Computed values

With DFT-HSE06, we obtain for AgMg2Y3 [No. 123] (in the unit cell of Mg2Sc3Ag) a density of states within about 0.2 eV of the Fermi level of 0.596 states/eV per atom. With DFT-HSE06, we obtain for CuTi2V3 [No. 166] a density of states within about 0.2 eV of the Fermi level of 0.825 states/eV per atom.